GaAl2Te3 in C2/m, no. 12, light: sun, lifetime: 1, gap: HSE06, bands: semilocal by AMSET (on r²SCAN's bands) → electron drift mobility in the PV cell 88.0 cm² V⁻¹ s⁻¹, hole mobility in the cell 70.9 cm² V⁻¹ s⁻¹
InSiTe3 in R-3, no. 148, light: sun, lifetime: 1, gap: HSE06, bands: semilocal by AMSET (on r²SCAN's bands) → electron drift mobility in the PV cell 82.8 cm² V⁻¹ s⁻¹, hole mobility in the cell 103.5 cm² V⁻¹ s⁻¹